Q: What does rMGGAC give for K2HgTe2 (I4/mmm)?
A: The strong-absorption onset (α = 10 μm⁻¹) is 3.431 eV, the 589 nm reflectivity is 12.79 %, the n(589 nm) is 2.114, the optical constant k at λ = 589 nm is 0.000, the n(193 nm) is 1.603 and the optical constant k at λ = 193 nm is 1.217.

Q: What does evGW0@r²SCAN give for Mg2AlNbO6 (Fm-3m)?
A: The strong-absorption onset (α = 10 μm⁻¹) is 4.891 eV, the 589 nm reflectivity is 12.22 %, the n(589 nm) is 2.075, the optical constant k at λ = 589 nm is 0.000, the n(193 nm) is 1.722 and the optical constant k at λ = 193 nm is 1.677.

Q: What does HSE give for KPS2 (P-3m1)?
A: The strong-absorption onset (α = 10 μm⁻¹) is 2.097 eV, the 589 nm reflectivity is 38.65 %, the n(589 nm) is 4.226, the optical constant k at λ = 589 nm is 0.491, the n(193 nm) is 1.320 and the optical constant k at λ = 193 nm is 2.527.

Q: What does r²SCAN give for CsNaMgSe2 (I-4m2)?
A: The strong-absorption onset (α = 10 μm⁻¹) is 3.959 eV, the 589 nm reflectivity is 13.38 %, the n(589 nm) is 2.154, the optical constant k at λ = 589 nm is 0.000, the n(193 nm) is 1.836 and the optical constant k at λ = 193 nm is 1.369.